First-principles data

Task: estimate the scalar-relativistic PBE0 result for an isolated system of one neutral molybdenum atom and one neutral rhodium atom (lowest state found, impact parameter b = 0, vs. E<sub>cm</sub>) (remark: not checked against measurements).
Answer: closest-approach distance at 1000 eV 0.683 angstrom and closest-approach distance at 3000 eV 0.4842 angstrom

Q: What does scalar-relativistic Hartree-Fock give for an isolated system of one neutral chlorine atom and one neutral rubidium atom (lowest state found, impact parameter b = 0, vs. E<sub>cm</sub>) (remark: not checked against measurements)?
A: The closest-approach distance at 1000 eV is 0.535 angstrom and the closest-approach distance at 3000 eV is 0.3587 angstrom.

Task: estimate the scalar-relativistic LDA result for an isolated pair of neutral He and O atoms (lowest electronic state found, head-on collision, by centre-of-mass energy) (remark: not checked against measurements).
Answer: closest-approach distance at 1 eV 1.408 angstrom, closest-approach distance at 3 eV 0.829 angstrom, closest-approach distance at 10 eV 0.660 angstrom, closest-approach distance at 30 eV 0.520 angstrom, closest-approach distance at 100 eV 0.3687 angstrom and closest-approach distance at 300 eV 0.2396 angstrom

Task: estimate the scalar-relativistic LDA result for an isolated pair of neutral I and Bi atoms (lowest electronic state found, head-on collision, by centre-of-mass energy) (remark: not checked against measurements; lacks spin-orbit coupling, which matters here).
Answer: closest-approach distance at 1 eV 2.134 angstrom, closest-approach distance at 3 eV 2.051 angstrom, closest-approach distance at 10 eV 1.871 angstrom, closest-approach distance at 30 eV 1.630 angstrom and closest-approach distance at 100 eV 1.324 angstrom

Q: What does scalar-relativistic PBE0 give for an isolated pair of neutral Li and Cs atoms (lowest electronic state found, head-on collision, by centre-of-mass energy) (remark: not checked against measurements)?
A: The closest-approach distance at 1 eV is 2.317 angstrom, the closest-approach distance at 3 eV is 1.905 angstrom, the closest-approach distance at 10 eV is 1.492 angstrom, the closest-approach distance at 30 eV is 1.148 angstrom, the closest-approach distance at 100 eV is 0.801 angstrom and the closest-approach distance at 300 eV is 0.558 angstrom.

Task: estimate the scalar-relativistic ωB97M-V result for an isolated system of one neutral iron atom and one neutral bromine atom (lowest state found, impact parameter b = 0, vs. E<sub>cm</sub>) (remark: not checked against measurements).
Answer: closest-approach distance at 1000 eV 0.566 angstrom and closest-approach distance at 3000 eV 0.3929 angstrom

Q: What does scalar-relativistic Hartree-Fock give for an isolated system of one neutral osmium atom and one neutral bismuth atom (lowest state found, impact parameter b = 0, vs. E<sub>cm</sub>) (remark: not checked against measurements)?
A: The closest-approach distance at 300 eV is 1.056 angstrom, the closest-approach distance at 1000 eV is 0.798 angstrom and the closest-approach distance at 3000 eV is 0.599 angstrom.

Q: What does scalar-relativistic LDA give for an isolated system of one neutral germanium atom and one neutral tungsten atom (lowest state found, impact parameter b = 0, vs. E<sub>cm</sub>) (remark: not checked against measurements; lacks spin-orbit coupling, which matters here)?
A: The closest-approach distance at 1 eV is 1.774 angstrom, the closest-approach distance at 3 eV is 1.710 angstrom, the closest-approach distance at 10 eV is 1.569 angstrom, the closest-approach distance at 30 eV is 1.374 angstrom and the closest-approach distance at 100 eV is 1.119 angstrom.

Q: What does scalar-relativistic LDA give for an isolated system of one neutral cesium atom and one neutral bismuth atom (lowest state found, impact parameter b = 0, vs. E<sub>cm</sub>) (remark: not checked against measurements; lacks spin-orbit coupling, which matters here)?
A: The closest-approach distance at 1 eV is 2.410 angstrom, the closest-approach distance at 3 eV is 2.236 angstrom, the closest-approach distance at 10 eV is 1.971 angstrom, the closest-approach distance at 30 eV is 1.684 angstrom and the closest-approach distance at 100 eV is 1.350 angstrom.

Task: estimate the scalar-relativistic CCSD(T) result for an isolated system of one neutral cesium atom and one neutral mercury atom (lowest state found, impact parameter b = 0, vs. E<sub>cm</sub>) (remark: not checked against measurements).
Answer: closest-approach distance at 1000 eV 0.787 angstrom and closest-approach distance at 3000 eV 0.577 angstrom

Task: estimate the scalar-relativistic CCSD(T) result for an isolated system of one neutral fluorine atom and one neutral germanium atom (lowest state found, impact parameter b = 0, vs. E<sub>cm</sub>) (remark: not checked against measurements).
Answer: closest-approach distance at 1000 eV 0.4136 angstrom and closest-approach distance at 3000 eV 0.2695 angstrom

Q: What does scalar-relativistic r2SCAN give for an isolated system of one neutral yttrium atom and one neutral palladium atom (lowest state found, impact parameter b = 0, vs. E<sub>cm</sub>) (remark: not checked against measurements)?
A: The closest-approach distance at 1 eV is 1.764 angstrom, the closest-approach distance at 3 eV is 1.699 angstrom, the closest-approach distance at 10 eV is 1.560 angstrom, the closest-approach distance at 30 eV is 1.373 angstrom, the closest-approach distance at 100 eV is 1.130 angstrom and the closest-approach distance at 300 eV is 0.910 angstrom.

Q: What does scalar-relativistic ωB97M-V give for an isolated system of one neutral palladium atom and one neutral cadmium atom (lowest state found, impact parameter b = 0, vs. E<sub>cm</sub>) (remark: not checked against measurements)?
A: The closest-approach distance at 1000 eV is 0.705 angstrom and the closest-approach distance at 3000 eV is 0.509 angstrom.

Q: What does scalar-relativistic ωB97M-V give for an isolated system of one neutral titanium atom and one neutral xenon atom (lowest state found, impact parameter b = 0, vs. E<sub>cm</sub>) (remark: not checked against measurements)?
A: The closest-approach distance at 1000 eV is 0.615 angstrom and the closest-approach distance at 3000 eV is 0.4304 angstrom.

Task: estimate the scalar-relativistic r2SCAN result for an isolated system of one neutral neon atom and one neutral tellurium atom (lowest state found, impact parameter b = 0, vs. E<sub>cm</sub>) (remark: not checked against measurements).
Answer: closest-approach distance at 1000 eV 0.502 angstrom and closest-approach distance at 3000 eV 0.3332 angstrom

Task: estimate the scalar-relativistic ωB97M-V result for an isolated system of one neutral gallium atom and one neutral osmium atom (lowest state found, impact parameter b = 0, vs. E<sub>cm</sub>) (remark: not checked against measurements).
Answer: closest-approach distance at 300 eV 0.886 angstrom, closest-approach distance at 1000 eV 0.663 angstrom and closest-approach distance at 3000 eV 0.4896 angstrom

Task: estimate the scalar-relativistic MP2 result for an isolated system of one neutral yttrium atom and one neutral mercury atom (lowest state found, impact parameter b = 0, vs. E<sub>cm</sub>) (remark: not checked against measurements; less sure, as one determinant describes the pair poorly).
Answer: closest-approach distance at 1 eV 2.445 angstrom and closest-approach distance at 3 eV 2.178 angstrom

Q: What does scalar-relativistic Hartree-Fock give for an isolated system of one neutral nickel atom and one neutral cesium atom (lowest state found, impact parameter b = 0, vs. E<sub>cm</sub>) (remark: not checked against measurements)?
A: The closest-approach distance at 10 eV is 1.750 angstrom, the closest-approach distance at 30 eV is 1.394 angstrom, the closest-approach distance at 100 eV is 1.103 angstrom, the closest-approach distance at 300 eV is 0.874 angstrom, the closest-approach distance at 1000 eV is 0.636 angstrom and the closest-approach distance at 3000 eV is 0.4556 angstrom.

Q: What does scalar-relativistic LDA give for an isolated system of one neutral beryllium atom and one neutral argon atom (lowest state found, impact parameter b = 0, vs. E<sub>cm</sub>) (remark: not checked against measurements)?
A: The closest-approach distance at 1 eV is 1.958 angstrom, the closest-approach distance at 3 eV is 1.563 angstrom, the closest-approach distance at 10 eV is 1.241 angstrom, the closest-approach distance at 30 eV is 0.984 angstrom, the closest-approach distance at 100 eV is 0.691 angstrom and the closest-approach distance at 300 eV is 0.4498 angstrom.

Task: estimate the scalar-relativistic PBE0 result for an isolated system of one neutral fluorine atom and one neutral rhenium atom (lowest state found, impact parameter b = 0, vs. E<sub>cm</sub>) (remark: not checked against measurements; lacks spin-orbit coupling, which matters here).
Answer: closest-approach distance at 1 eV 1.446 angstrom, closest-approach distance at 3 eV 1.399 angstrom, closest-approach distance at 10 eV 1.275 angstrom, closest-approach distance at 30 eV 1.108 angstrom and closest-approach distance at 100 eV 0.892 angstrom

Q: What does scalar-relativistic MP2 give for an isolated system of one neutral nitrogen atom and one neutral hafnium atom (lowest state found, impact parameter b = 0, vs. E<sub>cm</sub>) (remark: not checked against measurements; lacks spin-orbit coupling, which matters here)?
A: The closest-approach distance at 1 eV is 1.314 angstrom, the closest-approach distance at 3 eV is 1.278 angstrom, the closest-approach distance at 10 eV is 1.186 angstrom and the closest-approach distance at 30 eV is 1.042 angstrom.

Task: estimate the scalar-relativistic CCSD(T) result for an isolated system of one neutral bromine atom and one neutral molybdenum atom (lowest state found, impact parameter b = 0, vs. E<sub>cm</sub>) (remark: not checked against measurements).
Answer: closest-approach distance at 1 eV 1.875 angstrom, closest-approach distance at 3 eV 1.800 angstrom, closest-approach distance at 10 eV 1.636 angstrom, closest-approach distance at 30 eV 1.415 angstrom, closest-approach distance at 100 eV 1.140 angstrom and closest-approach distance at 300 eV 0.886 angstrom

Q: What does scalar-relativistic PBE0 give for an isolated system of one neutral sulfur atom and one neutral silver atom (lowest state found, impact parameter b = 0, vs. E<sub>cm</sub>) (remark: not checked against measurements)?
A: The closest-approach distance at 1 eV is 1.757 angstrom, the closest-approach distance at 3 eV is 1.669 angstrom, the closest-approach distance at 10 eV is 1.493 angstrom, the closest-approach distance at 30 eV is 1.273 angstrom, the closest-approach distance at 100 eV is 1.013 angstrom and the closest-approach distance at 300 eV is 0.793 angstrom.

Task: estimate the scalar-relativistic PBE0 result for an isolated pair of neutral Br and Te atoms (lowest electronic state found, head-on collision, by centre-of-mass energy) (remark: not checked against measurements).
Answer: closest-approach distance at 1000 eV 0.681 angstrom and closest-approach distance at 3000 eV 0.4784 angstrom

Task: estimate the scalar-relativistic ωB97M-V result for an isolated pair of neutral Cd and In atoms (lowest electronic state found, head-on collision, by centre-of-mass energy) (remark: not checked against measurements).
Answer: closest-approach distance at 1000 eV 0.718 angstrom and closest-approach distance at 3000 eV 0.519 angstrom

Task: estimate the scalar-relativistic Hartree-Fock result for an isolated pair of neutral W and Pb atoms (lowest electronic state found, head-on collision, by centre-of-mass energy) (remark: not checked against measurements).
Answer: closest-approach distance at 300 eV 1.038 angstrom, closest-approach distance at 1000 eV 0.787 angstrom and closest-approach distance at 3000 eV 0.592 angstrom

Task: estimate the scalar-relativistic ωB97M-V result for an isolated system of one neutral aluminum atom and one neutral scandium atom (lowest state found, impact parameter b = 0, vs. E<sub>cm</sub>) (remark: not checked against measurements).
Answer: closest-approach distance at 1000 eV 0.4266 angstrom and closest-approach distance at 3000 eV 0.2689 angstrom

Q: What does scalar-relativistic PBE0 give for an isolated system of one neutral neon atom and one neutral platinum atom (lowest state found, impact parameter b = 0, vs. E<sub>cm</sub>) (remark: not checked against measurements; lacks spin-orbit coupling, which matters here)?
A: The closest-approach distance at 1 eV is 2.037 angstrom, the closest-approach distance at 3 eV is 1.709 angstrom, the closest-approach distance at 10 eV is 1.441 angstrom, the closest-approach distance at 30 eV is 1.218 angstrom and the closest-approach distance at 100 eV is 0.969 angstrom.

Task: estimate the scalar-relativistic ωB97M-V result for an isolated pair of neutral Y and Zr atoms (lowest electronic state found, head-on collision, by centre-of-mass energy) (remark: not checked against measurements).
Answer: closest-approach distance at 1 eV 1.974 angstrom, closest-approach distance at 3 eV 1.856 angstrom, closest-approach distance at 10 eV 1.664 angstrom, closest-approach distance at 30 eV 1.441 angstrom, closest-approach distance at 100 eV 1.164 angstrom and closest-approach distance at 300 eV 0.909 angstrom

Q: What does scalar-relativistic CCSD(T) give for an isolated pair of neutral Ne and Lu atoms (lowest electronic state found, head-on collision, by centre-of-mass energy) (remark: not checked against measurements)?
A: The closest-approach distance at 1 eV is 2.071 angstrom, the closest-approach distance at 3 eV is 1.760 angstrom, the closest-approach distance at 10 eV is 1.476 angstrom, the closest-approach distance at 30 eV is 1.220 angstrom, the closest-approach distance at 300 eV is 0.710 angstrom and the closest-approach distance at 1000 eV is 0.505 angstrom.

Task: estimate the scalar-relativistic PBE0 result for an isolated system of one neutral phosphorus atom and one neutral cesium atom (lowest state found, impact parameter b = 0, vs. E<sub>cm</sub>) (remark: not checked against measurements).
Answer: closest-approach distance at 1000 eV 0.576 angstrom and closest-approach distance at 3000 eV 0.3863 angstrom

Q: What does scalar-relativistic LDA give for an isolated system of one neutral fluorine atom and one neutral selenium atom (lowest state found, impact parameter b = 0, vs. E<sub>cm</sub>) (remark: not checked against measurements)?
A: The closest-approach distance at 1 eV is 1.315 angstrom, the closest-approach distance at 3 eV is 1.272 angstrom, the closest-approach distance at 10 eV is 1.174 angstrom, the closest-approach distance at 30 eV is 1.031 angstrom, the closest-approach distance at 100 eV is 0.836 angstrom and the closest-approach distance at 300 eV is 0.633 angstrom.